Calculated properties

Task: estimate the HSE06 result for TaPtAl (F-43m, no. 216).
Answer: calculated bandgap energy 1.2 eV

Task: estimate the HSE06+D3 result for PbSb2Te4 (R-3m, no. 166).
Answer: formation energy -0.2 eV atom⁻¹